Relaxed structures from a DFT study of these cases:
- a layer of atomic O on the ferromagnetic Ni(111) surface; 4.2 O atoms/nm²
- subsurface interstitial O under the ferromagnetic Ni(111) surface
- inward diffusion of O at the ferromagnetic Ni(111) surface
- outward diffusion of O at the ferromagnetic Ni(111) surface
- the transition state for diffusion of O into the ferromagnetic Ni(111) surface

They can include metastable forms, forms that only their symmetry keeps from distorting, and reference structures, such as a clean host or a free molecule. Many lattices were held, and may come from another functional. Learned potentials proposed many of the starting structures, and made any amorphous part.

A slab (54 Ni and 2 O atoms, net moment 31.7 μB), relaxed in rev-vdW-DF2 with the first 18 atoms held:
56
Lattice="7.4071 0 0 -3.7035 6.4147 0 0 0 23.6" pbc="T T F"
Ni 0 1.425 5.5
Ni 2.469 1.425 5.5
Ni 4.938 1.425 5.5
Ni -1.234 3.564 5.5
Ni 1.234 3.564 5.5
Ni 3.703 3.564 5.5
Ni -2.469 5.702 5.5
Ni 0 5.702 5.5
Ni 2.469 5.702 5.5
Ni 1.234 0.713 7.516
Ni 3.704 0.713 7.516
Ni 6.172 0.713 7.516
Ni 0 2.851 7.516
Ni 2.469 2.851 7.516
Ni 4.938 2.851 7.516
Ni -1.234 4.989 7.516
Ni 1.234 4.989 7.516
Ni 3.704 4.989 7.516
Ni 0 0 9.532
Ni 2.469 0 9.532
Ni -1.234 2.139 9.533
Ni 1.235 2.135 9.533
Ni 3.703 2.139 9.533
Ni -2.469 4.276 9.532
Ni -0.002 4.278 9.533
Ni 2.472 4.278 9.533
Ni 1.235 6.414 9.533
Ni 4.938 1.425 11.543
Ni 1.235 3.564 11.537
Ni -2.468 5.702 11.548
Ni -0.001 1.425 11.555
Ni 2.471 1.425 11.555
Ni -1.235 3.562 11.555
Ni 3.705 3.562 11.555
Ni 0.001 5.703 11.555
Ni 2.469 5.703 11.555
Ni 1.236 0.71 13.561
Ni 3.702 0.711 13.577
Ni 6.176 0.711 13.577
Ni -0.009 2.845 13.562
Ni 2.479 2.845 13.562
Ni 4.939 2.854 13.577
Ni -1.235 4.99 13.561
Ni 1.235 5 13.562
Ni 3.706 4.99 13.561
Ni 1.236 2.173 15.526
Ni 0.033 4.258 15.526
Ni 2.44 4.258 15.526
Ni 2.476 0.002 15.621
Ni 7.404 0.002 15.621
Ni -1.202 2.156 15.623
Ni 3.674 2.156 15.623
Ni 4.94 4.27 15.621
Ni 1.236 6.378 15.623
O 4.939 1.425 16.723
O -2.467 5.701 16.749

A slab (54 Ni and 2 O atoms, net moment 32.5 μB), relaxed in rev-vdW-DF2 with the first 18 atoms held:
56
Lattice="7.4071 0 0 -3.7035 6.4147 0 0 0 23.6" pbc="T T F"
Ni 0 1.425 5.5
Ni 2.469 1.425 5.5
Ni 4.938 1.425 5.5
Ni -1.234 3.564 5.5
Ni 1.234 3.564 5.5
Ni 3.703 3.564 5.5
Ni -2.469 5.702 5.5
Ni 0 5.702 5.5
Ni 2.469 5.702 5.5
Ni 1.234 0.713 7.516
Ni 3.704 0.713 7.516
Ni 6.172 0.713 7.516
Ni 0 2.851 7.516
Ni 2.469 2.851 7.516
Ni 4.938 2.851 7.516
Ni -1.234 4.989 7.516
Ni 1.234 4.989 7.516
Ni 3.704 4.989 7.516
Ni 0 0 9.533
Ni 2.47 0 9.533
Ni -1.234 2.138 9.532
Ni 1.235 2.139 9.533
Ni 3.703 2.138 9.532
Ni -2.469 4.277 9.532
Ni 0.001 4.277 9.532
Ni 2.468 4.277 9.532
Ni 1.235 6.414 9.532
Ni 4.939 1.422 11.547
Ni -1.231 3.566 11.547
Ni 3.701 3.566 11.547
Ni -0.003 1.428 11.552
Ni 2.473 1.428 11.552
Ni 1.235 3.559 11.552
Ni -2.468 5.698 11.552
Ni -0.003 5.704 11.552
Ni 2.473 5.705 11.552
Ni 1.236 0.713 13.535
Ni 4.939 2.852 13.532
Ni 1.235 4.99 13.538
Ni 3.705 0.704 13.58
Ni 6.173 0.704 13.58
Ni 0.009 2.857 13.58
Ni 2.462 2.856 13.58
Ni -1.225 4.994 13.58
Ni 3.697 4.994 13.58
Ni 3.737 2.157 15.525
Ni 6.143 2.157 15.525
Ni 4.94 4.241 15.525
Ni 4.94 0.034 15.631
Ni 1.237 2.146 15.627
Ni -0.028 4.26 15.631
Ni 2.499 4.261 15.631
Ni -1.227 6.413 15.627
Ni 3.7 6.412 15.626
O 1.235 4.99 16.74
O 1.236 0.714 16.762

A slab (54 Ni and 2 O atoms, net moment 32.3 μB), relaxed in rev-vdW-DF2 with the first 18 atoms held:
56
Lattice="7.4071 0 0 -3.7035 6.4147 0 0 0 23.6" pbc="T T F"
Ni 0 1.425 5.5
Ni 2.469 1.425 5.5
Ni 4.938 1.425 5.5
Ni -1.234 3.564 5.5
Ni 1.234 3.564 5.5
Ni 3.703 3.564 5.5
Ni -2.469 5.702 5.5
Ni 0 5.702 5.5
Ni 2.469 5.702 5.5
Ni 1.234 0.713 7.516
Ni 3.704 0.713 7.516
Ni 6.172 0.713 7.516
Ni 0 2.851 7.516
Ni 2.469 2.851 7.516
Ni 4.938 2.851 7.516
Ni -1.234 4.989 7.516
Ni 1.234 4.989 7.516
Ni 3.704 4.989 7.516
Ni -1.234 2.14 9.533
Ni 1.235 2.139 9.532
Ni 3.703 2.14 9.533
Ni -2.469 4.278 9.531
Ni 0 4.278 9.532
Ni 2.469 4.278 9.532
Ni -3.704 6.414 9.533
Ni -1.234 6.414 9.532
Ni 1.234 6.413 9.535
Ni -0.003 1.425 11.549
Ni 2.472 1.425 11.549
Ni 4.938 1.426 11.542
Ni 1.234 3.562 11.547
Ni -1.236 3.566 11.552
Ni 3.705 3.566 11.552
Ni -2.469 5.701 11.552
Ni -0.002 5.707 11.557
Ni 2.471 5.707 11.557
Ni 1.235 0.709 13.546
Ni 1.235 4.993 13.545
Ni 3.706 0.709 13.583
Ni 6.17 0.709 13.583
Ni -0.006 2.86 13.558
Ni 2.476 2.86 13.558
Ni 4.938 2.863 13.565
Ni -1.23 4.99 13.577
Ni 3.699 4.99 13.577
Ni 3.71 2.148 15.532
Ni 6.166 2.148 15.532
Ni 1.235 2.15 15.506
Ni -0.004 0.048 15.617
Ni 2.473 0.049 15.618
Ni 4.938 0.046 15.64
Ni -0.005 4.239 15.627
Ni 2.474 4.24 15.628
Ni 4.938 4.243 15.636
O 1.234 5.004 16.743
O -2.469 5.704 16.73

A slab (54 Ni and 2 O atoms, net moment 31.7 μB), relaxed in rev-vdW-DF2 with the first 18 atoms held:
56
Lattice="7.4071 0 0 -3.7035 6.4147 0 0 0 23.6" pbc="T T F"
Ni 0 1.425 5.5
Ni 2.469 1.425 5.5
Ni 4.938 1.425 5.5
Ni -1.234 3.564 5.5
Ni 1.234 3.564 5.5
Ni 3.703 3.564 5.5
Ni -2.469 5.702 5.5
Ni 0 5.702 5.5
Ni 2.469 5.702 5.5
Ni 1.234 0.713 7.516
Ni 3.704 0.713 7.516
Ni 6.172 0.713 7.516
Ni 0 2.851 7.516
Ni 2.469 2.851 7.516
Ni 4.938 2.851 7.516
Ni -1.234 4.989 7.516
Ni 1.234 4.989 7.516
Ni 3.704 4.989 7.516
Ni -1.233 2.139 9.533
Ni 1.235 2.135 9.531
Ni 3.702 2.139 9.532
Ni -2.469 4.278 9.533
Ni -0.002 4.278 9.531
Ni 2.471 4.277 9.531
Ni -3.702 6.414 9.533
Ni -1.236 6.414 9.533
Ni 1.234 6.412 9.533
Ni 4.938 1.425 11.533
Ni 1.235 3.563 11.536
Ni 0.002 1.424 11.552
Ni 2.468 1.424 11.552
Ni -1.235 3.565 11.553
Ni 3.704 3.565 11.552
Ni -2.469 5.701 11.561
Ni -0.002 5.701 11.553
Ni 2.471 5.701 11.552
Ni 0.011 2.857 13.549
Ni 2.458 2.856 13.549
Ni 1.234 4.975 13.549
Ni 1.235 0.708 13.586
Ni 3.654 0.683 13.564
Ni 6.224 0.682 13.564
Ni 4.938 2.908 13.564
Ni -1.237 4.99 13.587
Ni 3.707 4.99 13.586
O 4.937 1.424 14.904
Ni 1.235 2.166 15.555
Ni 0.027 4.259 15.555
Ni 2.444 4.259 15.555
Ni -1.064 2.234 15.744
Ni 3.533 2.234 15.745
Ni -2.468 4.278 15.69
Ni 1.235 6.216 15.743
Ni -3.7 6.411 15.69
Ni -1.237 6.411 15.69
O -2.469 5.7 16.827

A slab (54 Ni and 2 O atoms, net moment 31.4 μB), relaxed in rev-vdW-DF2 with the first 18 atoms held:
56
Lattice="7.4071 0 0 -3.7035 6.4147 0 0 0 23.6" pbc="T T F"
Ni 0 1.425 5.5
Ni 2.469 1.425 5.5
Ni 4.938 1.425 5.5
Ni -1.234 3.564 5.5
Ni 1.234 3.564 5.5
Ni 3.703 3.564 5.5
Ni -2.469 5.702 5.5
Ni 0 5.702 5.5
Ni 2.469 5.702 5.5
Ni 1.234 0.713 7.516
Ni 3.704 0.713 7.516
Ni 6.172 0.713 7.516
Ni 0 2.851 7.516
Ni 2.469 2.851 7.516
Ni 4.938 2.851 7.516
Ni -1.234 4.989 7.516
Ni 1.234 4.989 7.516
Ni 3.704 4.989 7.516
Ni 0.001 0 9.532
Ni 2.468 0 9.532
Ni -1.234 2.138 9.537
Ni 1.235 2.137 9.531
Ni 3.701 2.138 9.534
Ni -2.47 4.279 9.535
Ni 0.001 4.278 9.531
Ni 2.47 4.276 9.53
Ni 1.234 6.413 9.531
Ni 4.935 1.424 11.544
Ni -1.234 3.567 11.546
Ni 1.232 3.561 11.545
Ni 2.47 5.705 11.545
Ni 0 1.426 11.555
Ni 2.468 1.422 11.557
Ni 3.708 3.562 11.553
Ni -2.467 5.705 11.557
Ni -0.004 5.704 11.553
Ni 1.233 4.991 13.54
Ni 1.24 0.71 13.588
Ni 3.69 0.71 13.582
Ni 6.18 0.711 13.564
Ni 0.008 2.847 13.566
Ni 2.474 2.845 13.552
Ni 4.941 2.851 13.569
Ni -1.237 5.003 13.582
Ni 3.711 4.99 13.554
Ni -1.224 2.134 15.521
Ni 0.023 4.271 15.524
Ni 2.436 4.294 15.516
Ni 1.252 6.397 15.525
Ni 7.347 0.002 15.632
Ni 1.201 2.186 15.629
Ni 3.76 2.158 15.595
Ni 4.951 4.22 15.597
Ni -1.205 6.4 15.812
O 2.505 1.593 16.747
O -2.594 5.588 16.748

A slab (54 Ni and 2 O atoms, net moment 31.4 μB), relaxed in rev-vdW-DF2 with the first 18 atoms held:
56
Lattice="7.4071 0 0 -3.7035 6.4147 0 0 0 23.6" pbc="T T F"
Ni 0 1.425 5.5
Ni 2.469 1.425 5.5
Ni 4.938 1.425 5.5
Ni -1.234 3.564 5.5
Ni 1.234 3.564 5.5
Ni 3.703 3.564 5.5
Ni -2.469 5.702 5.5
Ni 0 5.702 5.5
Ni 2.469 5.702 5.5
Ni 1.234 0.713 7.516
Ni 3.704 0.713 7.516
Ni 6.172 0.713 7.516
Ni 0 2.851 7.516
Ni 2.469 2.851 7.516
Ni 4.938 2.851 7.516
Ni -1.234 4.989 7.516
Ni 1.234 4.989 7.516
Ni 3.704 4.989 7.516
Ni 0 0 9.532
Ni 2.467 0 9.532
Ni -1.232 2.138 9.534
Ni 1.233 2.137 9.531
Ni 3.702 2.138 9.537
Ni -2.468 4.278 9.534
Ni -0.002 4.276 9.53
Ni 2.467 4.277 9.531
Ni 1.234 6.413 9.531
Ni 4.941 1.424 11.545
Ni 1.236 3.561 11.545
Ni 3.703 3.567 11.545
Ni -0.002 5.704 11.545
Ni 0 1.422 11.557
Ni 2.468 1.425 11.555
Ni -1.24 3.561 11.553
Ni -2.472 5.704 11.557
Ni 2.472 5.704 11.554
Ni 1.235 4.99 13.541
Ni 1.229 0.71 13.588
Ni 3.695 0.709 13.566
Ni 6.184 0.708 13.583
Ni -0.005 2.844 13.554
Ni 2.461 2.845 13.566
Ni 4.935 2.85 13.571
Ni -1.243 4.989 13.554
Ni 3.705 5.003 13.584
Ni 3.691 2.131 15.523
Ni 0.03 4.293 15.518
Ni 2.443 4.269 15.526
Ni 1.216 6.395 15.526
Ni 2.525 0 15.634
Ni 1.263 2.186 15.634
Ni 6.113 2.154 15.599
Ni 4.922 4.217 15.599
Ni 3.675 6.397 15.822
O -0.041 1.593 16.753
O -2.343 5.583 16.754

A slab (54 Ni and 2 O atoms, net moment 33.4 μB), relaxed in rev-vdW-DF2 with the first 18 atoms held:
56
Lattice="7.4071 0 0 -3.7035 6.4147 0 0 0 23.6" pbc="T T F"
Ni 0 1.425 5.5
Ni 2.469 1.425 5.5
Ni 4.938 1.425 5.5
Ni -1.234 3.564 5.5
Ni 1.234 3.564 5.5
Ni 3.703 3.564 5.5
Ni -2.469 5.702 5.5
Ni 0 5.702 5.5
Ni 2.469 5.702 5.5
Ni 1.234 0.713 7.516
Ni 3.704 0.713 7.516
Ni 6.172 0.713 7.516
Ni 0 2.851 7.516
Ni 2.469 2.851 7.516
Ni 4.938 2.851 7.516
Ni -1.234 4.989 7.516
Ni 1.234 4.989 7.516
Ni 3.704 4.989 7.516
Ni 0 0.003 9.534
Ni 2.47 0.003 9.533
Ni 4.938 0.002 9.517
Ni -1.233 2.137 9.535
Ni 1.235 2.138 9.541
Ni 3.702 2.137 9.535
Ni -2.469 4.278 9.531
Ni 0.002 4.278 9.532
Ni 2.468 4.277 9.532
Ni 4.938 1.422 11.543
Ni -1.229 3.565 11.542
Ni 3.699 3.565 11.542
Ni -2.468 5.709 11.541
Ni 0.009 5.711 11.54
Ni 2.461 5.711 11.539
Ni -0.002 1.425 11.572
Ni 2.472 1.425 11.572
Ni 1.235 3.565 11.56
Ni -1.147 5.05 13.547
Ni 3.617 5.05 13.545
Ni 1.235 0.728 13.605
Ni 3.702 0.71 13.596
Ni 6.175 0.711 13.596
Ni 0.012 2.841 13.591
Ni 2.459 2.841 13.59
Ni 4.939 2.77 13.55
Ni 1.235 4.992 13.565
O -2.469 4.3 14.578
Ni 3.698 2.098 15.625
Ni 6.181 2.098 15.625
Ni 1.236 2.162 15.588
Ni 0.049 4.245 15.611
Ni 2.423 4.245 15.61
Ni 1.235 6.398 15.563
Ni 2.517 0.032 15.737
Ni 7.361 0.033 15.737
Ni 4.94 4.076 16.424
O -2.469 5.863 16.917

A slab (54 Ni and 2 O atoms, net moment 32.9 μB), relaxed in rev-vdW-DF2 with the first 18 atoms held:
56
Lattice="7.4071 0 0 -3.7035 6.4147 0 0 0 23.6" pbc="T T F"
Ni 0 1.425 5.5
Ni 2.469 1.425 5.5
Ni 4.938 1.425 5.5
Ni -1.234 3.564 5.5
Ni 1.234 3.564 5.5
Ni 3.703 3.564 5.5
Ni -2.469 5.702 5.5
Ni 0 5.702 5.5
Ni 2.469 5.702 5.5
Ni 1.234 0.713 7.516
Ni 3.704 0.713 7.516
Ni 6.172 0.713 7.516
Ni 0 2.851 7.516
Ni 2.469 2.851 7.516
Ni 4.938 2.851 7.516
Ni -1.234 4.989 7.516
Ni 1.234 4.989 7.516
Ni 3.704 4.989 7.516
Ni 0.009 0.005 9.531
Ni 2.46 0.005 9.531
Ni 4.938 0 9.505
Ni -1.223 2.145 9.531
Ni 1.234 2.137 9.539
Ni 3.692 2.145 9.53
Ni -0.001 4.267 9.529
Ni 2.469 4.266 9.529
Ni -2.469 4.277 9.556
Ni 4.938 1.525 11.496
Ni -0.083 5.651 11.505
Ni 2.553 5.651 11.505
Ni 0.019 1.435 11.584
Ni 2.45 1.435 11.584
Ni 1.234 3.538 11.575
Ni -1.236 3.564 11.598
Ni 3.705 3.564 11.598
Ni -2.469 5.703 11.596
O 4.939 0.021 12.622
Ni 1.235 0.703 13.639
Ni -0.009 2.853 13.624
Ni 2.479 2.853 13.624
Ni 4.938 2.883 13.679
Ni 1.235 4.901 13.733
Ni -1.26 4.982 13.663
Ni 3.73 4.982 13.663
Ni 3.614 0.754 13.774
Ni 6.263 0.754 13.774
Ni 1.236 2.177 15.607
Ni 4.939 0.003 15.729
Ni -1.237 2.155 15.683
Ni 3.708 2.155 15.683
Ni 0.018 4.256 15.667
Ni 2.454 4.256 15.667
Ni 2.488 0.023 15.782
Ni 7.39 0.023 15.782
Ni 4.939 4.241 15.765
O -2.468 5.685 16.881

A slab (54 Ni and 2 O atoms, net moment 32 μB), relaxed in rev-vdW-DF2 with the first 18 atoms held:
56
Lattice="7.4071 0 0 -3.7035 6.4147 0 0 0 23.6" pbc="T T F"
Ni 0 1.425 5.5
Ni 2.469 1.425 5.5
Ni 4.938 1.425 5.5
Ni -1.234 3.564 5.5
Ni 1.234 3.564 5.5
Ni 3.703 3.564 5.5
Ni -2.469 5.702 5.5
Ni 0 5.702 5.5
Ni 2.469 5.702 5.5
Ni 1.234 0.713 7.516
Ni 3.704 0.713 7.516
Ni 6.172 0.713 7.516
Ni 0 2.851 7.516
Ni 2.469 2.851 7.516
Ni 4.938 2.851 7.516
Ni -1.234 4.989 7.516
Ni 1.234 4.989 7.516
Ni 3.704 4.989 7.516
Ni 2.498 0.017 9.489
Ni 7.378 0.017 9.489
Ni 4.938 4.243 9.489
Ni 4.938 0.001 9.554
Ni -1.235 2.138 9.554
Ni 1.235 2.139 9.56
Ni 3.704 2.138 9.553
Ni 0 4.276 9.56
Ni 2.469 4.276 9.56
Ni -2.468 5.702 11.295
Ni -0.009 1.438 11.594
Ni 2.478 1.438 11.594
Ni 4.938 1.425 11.596
Ni -1.228 3.549 11.594
Ni 3.697 3.549 11.594
Ni 1.234 3.564 11.613
Ni 0.016 5.703 11.594
Ni 2.453 5.703 11.594
O -2.471 5.703 13.06
Ni 3.713 0.719 13.658
Ni 6.16 0.72 13.659
Ni 4.937 2.839 13.658
Ni 0.003 2.854 13.658
Ni 2.463 2.854 13.658
Ni 1.233 4.985 13.658
Ni 1.234 0.895 13.807
Ni -1.079 4.899 13.804
Ni 3.545 4.899 13.807
Ni -1.234 2.141 15.639
Ni 3.698 2.141 15.638
Ni 1.232 6.412 15.639
Ni 1.232 2.197 15.742
Ni 0.048 4.248 15.741
Ni 2.417 4.248 15.742
Ni 2.522 0.033 15.839
Ni 7.349 0.033 15.839
Ni 4.936 4.214 15.839
O -2.472 5.703 16.893

A slab (54 Ni and 2 O atoms, net moment 31.8 μB), relaxed in rev-vdW-DF2 with the first 18 atoms held:
56
Lattice="7.4071 0 0 -3.7035 6.4147 0 0 0 23.6" pbc="T T F"
Ni 0 1.425 5.5
Ni 2.469 1.425 5.5
Ni 4.938 1.425 5.5
Ni -1.234 3.564 5.5
Ni 1.234 3.564 5.5
Ni 3.703 3.564 5.5
Ni -2.469 5.702 5.5
Ni 0 5.702 5.5
Ni 2.469 5.702 5.5
Ni 1.234 0.713 7.516
Ni 3.704 0.713 7.516
Ni 6.172 0.713 7.516
Ni 0 2.851 7.516
Ni 2.469 2.851 7.516
Ni 4.938 2.851 7.516
Ni -1.234 4.989 7.516
Ni 1.234 4.989 7.516
Ni 3.704 4.989 7.516
Ni -1.224 2.134 9.523
Ni 3.693 2.133 9.523
Ni -2.469 4.287 9.522
Ni 0.015 4.286 9.516
Ni 2.454 4.286 9.516
Ni 1.235 6.395 9.519
Ni 1.235 2.138 9.556
Ni -1.233 6.413 9.557
Ni 3.703 6.414 9.557
Ni 4.938 1.271 11.499
Ni -1.1 3.646 11.505
Ni 3.569 3.646 11.504
Ni 0.017 1.413 11.605
Ni 2.452 1.413 11.605
Ni 1.235 3.57 11.581
Ni -2.468 5.723 11.602
Ni 0.003 5.705 11.595
Ni 2.467 5.705 11.595
O 4.938 2.847 12.325
Ni 1.237 0.703 13.645
Ni 1.237 4.993 13.62
Ni 3.69 0.703 13.702
Ni 6.191 0.703 13.702
Ni 0.01 2.843 13.655
Ni 2.463 2.843 13.654
Ni -1.233 5.006 13.678
Ni 3.706 5.005 13.676
Ni 4.94 2.875 14.103
Ni 1.239 2.15 15.639
Ni 0.026 4.24 15.631
Ni 2.453 4.24 15.63
Ni 1.238 6.403 15.651
Ni -1.186 2.093 15.839
Ni 3.664 2.094 15.84
Ni -1.208 6.41 15.756
Ni 3.687 6.409 15.755
Ni 4.943 4.234 15.991
O -2.464 5.792 16.929

A slab (54 Ni and 2 O atoms, net moment 32.6 μB), relaxed in rev-vdW-DF2 with the first 18 atoms held:
56
Lattice="7.4071 0 0 -3.7035 6.4147 0 0 0 23.6" pbc="T T F"
Ni 0 1.425 5.5
Ni 2.469 1.425 5.5
Ni 4.938 1.425 5.5
Ni -1.234 3.564 5.5
Ni 1.234 3.564 5.5
Ni 3.703 3.564 5.5
Ni -2.469 5.702 5.5
Ni 0 5.702 5.5
Ni 2.469 5.702 5.5
Ni 1.234 0.713 7.516
Ni 3.704 0.713 7.516
Ni 6.172 0.713 7.516
Ni 0 2.851 7.516
Ni 2.469 2.851 7.516
Ni 4.938 2.851 7.516
Ni -1.234 4.989 7.516
Ni 1.234 4.989 7.516
Ni 3.704 4.989 7.516
Ni 2.469 0 9.504
Ni 4.947 0.004 9.531
Ni 7.399 0.005 9.531
Ni -1.234 2.139 9.542
Ni 1.225 2.142 9.53
Ni 3.712 2.144 9.531
Ni -0.002 4.266 9.53
Ni 4.938 4.266 9.531
Ni 2.47 4.277 9.553
Ni 2.468 1.518 11.503
Ni -2.551 5.655 11.502
Ni 0.079 5.655 11.503
Ni -0.023 1.434 11.587
Ni 4.955 1.435 11.579
Ni -1.239 3.54 11.587
Ni 1.231 3.562 11.585
Ni 3.705 3.561 11.595
Ni 2.467 5.704 11.595
O -1.241 6.411 12.647
Ni -0.002 2.85 13.621
Ni 2.469 2.869 13.643
Ni 1.25 4.98 13.643
Ni 6.168 0.701 13.652
Ni 4.925 2.854 13.652
Ni 3.684 4.978 13.657
Ni 1.135 0.75 13.763
Ni 3.77 0.751 13.769
Ni -1.252 4.885 13.763
Ni -1.228 2.143 15.615
Ni 2.449 4.264 15.646
Ni 1.247 2.191 15.666
Ni 3.712 2.162 15.681
Ni 0.053 4.261 15.666
Ni 1.259 6.41 15.681
Ni 2.527 0.034 15.843
Ni 7.372 0.017 15.784
Ni 4.935 4.238 15.785
O -2.476 5.699 16.878

A slab (54 Ni and 2 O atoms, net moment 31.7 μB), relaxed in rev-vdW-DF2 with the first 18 atoms held:
56
Lattice="7.4071 0 0 -3.7035 6.4147 0 0 0 23.6" pbc="T T F"
Ni 0 1.425 5.5
Ni 2.469 1.425 5.5
Ni 4.938 1.425 5.5
Ni -1.234 3.564 5.5
Ni 1.234 3.564 5.5
Ni 3.703 3.564 5.5
Ni -2.469 5.702 5.5
Ni 0 5.702 5.5
Ni 2.469 5.702 5.5
Ni 1.234 0.713 7.516
Ni 3.704 0.713 7.516
Ni 6.172 0.713 7.516
Ni 0 2.851 7.516
Ni 2.469 2.851 7.516
Ni 4.938 2.851 7.516
Ni -1.234 4.989 7.516
Ni 1.234 4.989 7.516
Ni 3.704 4.989 7.516
Ni 0 0 9.534
Ni -1.233 2.138 9.534
Ni 1.234 2.136 9.531
Ni 3.703 2.138 9.537
Ni -2.468 4.278 9.532
Ni -0.002 4.277 9.53
Ni 2.47 4.278 9.531
Ni -1.235 6.414 9.532
Ni 1.235 6.413 9.534
Ni 4.94 1.424 11.548
Ni -1.238 3.562 11.549
Ni 1.234 3.564 11.538
Ni 0 5.706 11.549
Ni 0.002 1.424 11.558
Ni 2.468 1.422 11.551
Ni 3.706 3.567 11.551
Ni -2.472 5.704 11.554
Ni 2.471 5.7 11.558
Ni 2.467 2.852 13.535
Ni 1.221 0.701 13.59
Ni 3.698 0.708 13.576
Ni 6.179 0.709 13.57
Ni -0.015 2.847 13.557
Ni 4.94 2.858 13.576
Ni -1.241 4.993 13.551
Ni 1.23 5.004 13.557
Ni 3.707 5.006 13.59
Ni 1.249 2.174 15.523
Ni 3.667 2.159 15.517
Ni 2.445 4.246 15.523
Ni 0.032 4.258 15.521
Ni 2.5 0.009 15.615
Ni -1.237 2.173 15.612
Ni 4.946 4.245 15.615
Ni 1.203 6.399 15.612
Ni 7.404 0.002 15.908
O 6.008 0.808 16.798
O -2.323 5.617 16.794

A slab (54 Ni and 2 O atoms, net moment 33.8 μB), relaxed in rev-vdW-DF2 with the first 18 atoms held:
56
Lattice="7.4071 0 0 -3.7035 6.4147 0 0 0 23.6" pbc="T T F"
Ni 0 1.425 5.5
Ni 2.469 1.425 5.5
Ni 4.938 1.425 5.5
Ni -1.234 3.564 5.5
Ni 1.234 3.564 5.5
Ni 3.703 3.564 5.5
Ni -2.469 5.702 5.5
Ni 0 5.702 5.5
Ni 2.469 5.702 5.5
Ni 1.234 0.713 7.516
Ni 3.704 0.713 7.516
Ni 6.172 0.713 7.516
Ni 0 2.851 7.516
Ni 2.469 2.851 7.516
Ni 4.938 2.851 7.516
Ni -1.234 4.989 7.516
Ni 1.234 4.989 7.516
Ni 3.704 4.989 7.516
Ni 2.498 0.017 9.489
Ni 7.378 0.017 9.489
Ni 4.938 4.243 9.489
Ni 4.938 0.001 9.554
Ni -1.235 2.138 9.554
Ni 1.235 2.139 9.56
Ni 3.704 2.138 9.554
Ni 0 4.276 9.56
Ni 2.469 4.276 9.56
Ni -2.469 5.702 11.294
Ni -0.009 1.438 11.596
Ni 2.479 1.438 11.595
Ni 4.938 1.426 11.597
Ni -1.228 3.549 11.595
Ni 3.697 3.549 11.595
Ni 1.235 3.564 11.614
Ni 0.016 5.703 11.595
Ni 2.454 5.703 11.595
O -2.47 5.703 13.059
Ni 3.714 0.72 13.659
Ni 6.161 0.72 13.66
Ni 4.937 2.839 13.659
Ni 0.004 2.854 13.66
Ni 2.464 2.854 13.659
Ni 1.234 4.985 13.66
Ni 1.234 0.894 13.808
Ni -1.08 4.9 13.808
Ni 3.547 4.9 13.808
Ni -1.233 2.142 15.64
Ni 3.699 2.141 15.64
Ni 1.232 6.412 15.64
Ni 1.233 2.197 15.743
Ni 0.049 4.248 15.744
Ni 2.418 4.248 15.743
Ni 2.522 0.033 15.839
Ni 7.35 0.033 15.839
Ni 4.936 4.214 15.839
O -2.471 5.703 16.895

A slab (54 Ni and 2 O atoms, net moment 33.8 μB), relaxed in rev-vdW-DF2 with the first 18 atoms held:
56
Lattice="7.4071 0 0 -3.7035 6.4147 0 0 0 23.6" pbc="T T F"
Ni 0 1.425 5.5
Ni 2.469 1.425 5.5
Ni 4.938 1.425 5.5
Ni -1.234 3.564 5.5
Ni 1.234 3.564 5.5
Ni 3.703 3.564 5.5
Ni -2.469 5.702 5.5
Ni 0 5.702 5.5
Ni 2.469 5.702 5.5
Ni 1.234 0.713 7.516
Ni 3.704 0.713 7.516
Ni 6.172 0.713 7.516
Ni 0 2.851 7.516
Ni 2.469 2.851 7.516
Ni 4.938 2.851 7.516
Ni -1.234 4.989 7.516
Ni 1.234 4.989 7.516
Ni 3.704 4.989 7.516
Ni 2.471 0.002 9.528
Ni 4.937 0.002 9.534
Ni 7.404 0.001 9.528
Ni 1.234 2.139 9.535
Ni 3.705 2.138 9.533
Ni 6.171 2.138 9.534
Ni 0 4.276 9.535
Ni 2.468 4.276 9.535
Ni 4.938 4.274 9.528
Ni -0.011 1.428 11.547
Ni 2.479 1.428 11.547
Ni -1.239 3.554 11.547
Ni 3.706 3.554 11.547
Ni -2.47 5.702 11.517
Ni 0.006 5.711 11.547
Ni 2.461 5.711 11.547
Ni 4.937 1.426 11.567
Ni 1.233 3.564 11.565
Ni 1.233 0.789 13.528
Ni -1.172 4.953 13.529
Ni 3.637 4.953 13.528
Ni 3.708 0.718 13.621
Ni 6.164 0.718 13.621
Ni -0.012 2.846 13.581
Ni 2.477 2.846 13.581
Ni 4.936 2.845 13.621
Ni 1.232 5.002 13.581
O -2.472 5.704 14.647
Ni -1.232 2.142 15.607
Ni 3.697 2.142 15.607
Ni 1.233 2.178 15.585
Ni 0.032 4.258 15.585
Ni 2.433 4.258 15.585
Ni 1.232 6.41 15.607
Ni 2.554 0.052 16.032
Ni 7.317 0.052 16.032
Ni 4.935 4.177 16.032
O -2.472 5.703 17.129
